Zn_6/θ-TaN(0001)-Ta (clean surface, Ta-terminated), lowest-energy 3D or upright configuration; PBEsol; shortest Zn-Zn bond length in the cluster: 2.46 Å; min. distance to a surface tantalum atom: 2.59 Å; Q_Bader of the cluster: -1.05 e; sum of the Hirshfeld spin moments of the cluster atoms: 0.0 μ_B; binding energy of the cluster to the surface, relative to the free cluster in the same frozen geometry (positive if bound): 10.54 eV